Q: What does LAK on r2SCAN geometries give for a Zn atom (bonded to 4 O; 3.55 Å from the defect) at an O vacancy (charge +2; the missing O was bonded to 1 In and 2 Zn; nearest metals Zn at 2.6 Å, Zn at 2.7 Å, In at 3.1 Å, Zn at 3.5 Å and Ga at 3.6 Å) in amorphous InGaZnO4 cooled from the melt at 270 K/ps (remark: such values missed their lab check; a learned potential made the glass; includes a lasting rearrangement of the glass)?
A: The quadrupole coupling C_Q of ⁶⁷Zn is 24.6 MHz.

Q: What does DD-RSH-CAM give for antimony substituting for aluminum in ordered In0.125Al0.875N (space group Cm, no. 8) (atomically ordered alloy, substitution at the 2a Wyckoff site, 4 neighbouring N atoms, average site–N distance 1.91 Å) (remark: a charge may not be stable)?
A: The zero phonon line (hole capture at charge +1) is 3.33 eV, the relaxation energy (hole capture at charge +1) is 1.13 eV, the mean phonon energy (hole capture at charge +1) is 72 meV, the lower bound on the Huang Rhys factor (hole capture at charge +1) is 15.7, the classical barrier to nonradiative capture (hole capture at charge +1) is 1.08 eV and the emission peak if radiative (hole capture at charge +1) is 2.21 eV.

Q: What does r2SCAN+rVV10//rev-vdW-DF2 give for the reaction Ru(cymene)(chd)* + O* → Ru(cymene)* + cyclo[CH(O)CH2CH2CHCHCH]* on Ru(0001) (chd: 1,3-cyclohexadiene, cymene: p-cymene) (remark: this method puts whole depositions too far uphill)?
A: The reaction energy (each species adsorbed separately) is -1.66 eV.

Q: What does r2SCAN+rVV10 give for a full inhibitor layer of butylphosphonic acid (bound by BuPO3H2 + OH* → PC4H10O3* + H2O) on amorphous TiO2 with 4.1 OH per nm² (1.46 nm² cell, 3.4 molecules per nm²) (remark: one patch of a glass that a learned potential made)?
A: The diameter of the widest opening once the most weakly held molecule is removed is 2.3 Å.

Task: estimate the DFT (PBEsol) result for 3-atom Ta cluster on the Mo(110) surface (lowest-energy geometry found, no chemical reaction with the support) (remark: the same calculation in r2SCAN+rVV10 missed its lab check).
Answer: binding energy per atom against isolated adatoms (positive if bound) 0.52 eV, energy to detach one atom as an isolated adatom 0.92 eV, energy per atom relative to the bulk metal 0.70 eV and binding energy per atom against free atoms (positive if bound) 8.23 eV

Q: What does PBEsol ΔSCF on r2SCAN+rVV10 geometries give for a surface O atom (bonded to Hf, and to Hf of the adsorbate; 0.1 Å above the adsorbate-free surface's top heavy atom) beside the adsorbed product of the step O-H* + O-Hf(MeCp)2(OMe)* → (O)2Hf(MeCp)2* + MeOH (earlier: Hf(MeCp)2Me(OMe) binds at O-H and loses Me as CH4) on hydroxyl-covered monoclinic HfO2(-111) with OH densities of 2.3 nm⁻² (terminal) and 2.3 nm⁻² (bridging) (surface coverage 0.76 nm⁻²) (remark: its lab check passed, but had no case like this; the product may have lower forms)?
A: The core-level O 1s binding energy (from the vacuum level of the adsorbate-free surface, calibrated to one measured line) is 534.70 eV and the core-level O 1s binding-energy shift (relative to the substrate's own line) is -0.65 eV.

Task: estimate the PBE0-D3(BJ)//ωB97X-D3(BJ) result for the gas-phase dissociative electron attachment e⁻ + ZrClBr3 → ZrBr3⁻ + Cl (remark: not checked against measurements; a ground state's spin is unsure).
Answer: thermochemical threshold energy at 0 K 3.33 eV

Q: What does r2SCAN meta-GGA give for nitrogen substituting for oxygen neighboring nitrogen substituting for oxygen in alpha-Al2O3 (space group R-3c, no. 167) (charge +2, C1 symmetry, atom: one of the defect's two N, with 1 N and 3 Al as neighbours)?
A: The on-site force constant (stiffest axis, with all other atoms held) is 48.8 eV/Å², the on-site force constant (middle axis, with all other atoms held) is 16.3 eV/Å² and the on-site force constant (softest axis, with all other atoms held) is 12.1 eV/Å².